Computed values

| Formula | Symmetry | System | Method | Remark | Result | measured |
|---|---|---|---|---|---|---|
| CoNiGeSi(110) slab | Pmm2 | 4.4 Å slab | DFT (r2SCAN) | - | average nearest-neighbor distance ⟨dNN⟩ 2.329 angstrom; shortest interatomic distance d_min 2.298 angstrom | - |
| CdCl2-type NiCl2 | R-3m | Se substituting for Cl, under -2% of biaxial strain in the (0001) plane, 12.5% Se | WC | - | M_tot per cell 6.996 Bohr magnetons; largest single-site spin moment (m_max) 1.429 Bohr magnetons | - |
| ruthenium metal(10-10) slab | - | 7.1 Å slab | DFT-PBE | - | γ_surf 2.94 J m-2 | - |
| anatase-type ZrO2 | I41/amd | (110) surface, 5.7 Å film | DFT-PBEsol | - | E_vac − E_VBM 6.71 eV | - |
| MnCo4Ni3 | P-4m2 | - | DFT (r2SCAN) | - | electronic density of states near the Fermi level (within about 0.4 eV) 0.815 states/eV per atom; DOS spin polarization near EF -60.12 %; largest single-site spin moment (m_max) 3.295 Bohr magnetons | - |
| ordered PbS0.8Se0.2(11-20) slab | R-3m | 4.3 Å slab | DFT-PBE | - | E_vac − E_VBM 4.81 eV | - |
| ordered Ge0.5Si2.5N4 | Pm | neutral missing nitrogen atom (site 2 of 8), 28-atom supercell | DFT-PBE | doubtful | M_tot per cell 1 Bohr magnetons | - |
| ThCoSn | P-62m | substitutional aluminum impurity at the tin site, site fraction 1/9 | DFT (r2SCAN) | - | cell parameter a 7.335 angstrom; c 4.028 angstrom; mean distance between the dopant and its 12 nearest neighbours 3.017 angstrom; ΔV_atom/V_atom -1.059 % | - |
| zinc blende ZnO(110) slab | - | 6.5 Å slab | PET-OMAD-S+D3(BJ) (machine-learned potential) | - | γ_surf 1.36 J m-2 | - |
| TiWCP(11-20) slab | R3m | 7.8 Å slab | DFT-PBEsol | - | vacuum work function 4.39 eV | - |
| Hg | Im-3m | (001) surface, 7.6 Å film | DFT-PBE | - | conduction band minimum below the vacuum level 3.95 eV | - |
| Al5BN6 | R3 | substitutional iron impurity at the aluminum site (site 3 of 3), site fraction 1/20 | DFT-PBEsol | - | M_tot per cell 5.001 Bohr magnetons; largest single-site spin moment (m_max) 3.659 Bohr magnetons | - |
| HfTeS2 | P2_1/m | - | PBE+D3(BJ) | - | volume 22.0 A^3/atom | - |
| sylvanite AuAgTe4 | - | substitutional lead impurity at the silver site, site fraction 1/4 | SevenNet-l3i5 (machine-learned potential) | - | energy of substitution -0.05 eV | - |
| ilmenite-type ZnTiO3 | R-3 | neutral Li interstitial, 40-atom cell, from the pure elements | DFT-PBEsol | - | formation energy E_f -0.28 eV | - |
| lithium hexafluoromanganate(IV) | P4_2/mnm | neutral missing fluorine atom (site 2 of 2), 36-atom supercell | DFT-PBEsol | - | calculated widest gap in the density of states around EF 0.841 eV; calculated E_LUMO − E_HOMO 0.841 eV | - |
| ordered In0.5Ga0.5Se0.5Te0.5 | P3m1 | free-standing 2D crystal, 4-layer stack | PBE+D3(BJ) | - | average nearest-neighbor distance ⟨dNN⟩ 2.643 angstrom; out-of-plane distance between the outermost atoms 29.91 angstrom; mean interlayer spacing ⟨d⟩ 8.192 angstrom | - |
| ordered Ta0.25Nb0.75As0.25P0.75 | Pmm2 | neutral missing niobium atom (next to 6 P), supercell size: 32 atoms, reference: pure elements | SevenNet-l3i5 (machine-learned potential) | - | formation energy E_f 3.02 eV | - |
| antifluorite magnesium stannide | Fm-3m | neutral missing magnesium atom, in the tin-rich limit, using a cell of 24 atoms | SCAN | doubtful | formation energy E_f 0.98 eV | - |
| GeBi2Sb2Se7 | P3m1 | - | HSE03 | doubtful: the step to a band edge, which was taken from another method's bands, may not hold here | calculated widest gap in the density of states around EF 0.282 eV; calculated E_LUMO − E_HOMO 0.282 eV | - |
| TiNb2CN2 | P-3m1 | neutral antisite nitrogen on the carbon sublattice, supercell size: 24 atoms, reference: pure elements | DFT-PBE | - | formation energy E_f -0.87 eV | - |
| Mg2ZnO3(11-20) slab | P-3m1 | 4.5 Å slab | PBE+D3 | - | E_vac − E_VBM 4.17 eV | - |
| ordered Al0.5Ga0.5Sb | P-4m2 | - | PBE0 | doubtful: it includes the strain energy of another functional's geometry | mixing energy relative to GaSb and AlSb in the F-43m structure 2.096 meV per atom | - |
| 3C-SiC | F-43m | neutral C-on-Si antisite, 54-atom cell, C-rich | DFT (LDA) | doubtful: it includes the strain energy of another functional's geometry | formation energy E_f 3.45 eV | - |
| TiPtSi | Pnma | (010) surface, 5.7 Å film | DFT (r2SCAN) | doubtful: it includes the strain energy of another functional's geometry | γ_surf 2.40 J m-2 | - |
| chalcopyrite lithium indium telluride | - | neutral missing lithium atom, supercell size: 32 atoms, reference: pure elements | PET-OMat-S+D3(BJ) (machine-learned potential) | - | formation energy E_f 2.26 eV | - |
| zinc germanium nitride(11-20) slab | R3m | 9.7 Å slab | DFT-PBE | - | calculated E_gap 0.26 eV | bulk ZnGeN2 (Pna21): band gap 3.3 eV (approximate value) |
| gold | I4/mmm | at a (001) biaxial strain of +1.6% | revPBE+D3(BJ) | - | electronic density of states near the Fermi level (within about 0.4 eV) 0.260 states/eV per atom | - |
| ordered In0.5Al0.5P0.75As0.25 | Pmm2 | substitutional cadmium impurity at the aluminum site (next to 4 P), site fraction 1/8 | DFT-PBE | doubtful | energy of substitution 1.58 eV | - |
| L12 PtCu3 | - | - | DFT-PBEsol | - | electronic density of states near the Fermi level (within about 0.2 eV) 0.444 states/eV per atom | - |
| NiCuAl2 | Cm | - | optB86b-vdW | - | electronic density of states near the Fermi level (within about 0.4 eV) 0.261 states/eV per atom | - |
| ordered Mg0.8Cd0.2O | Immm | - | DFT-PBEsol | - | calculated E_gap 2.13 eV | - |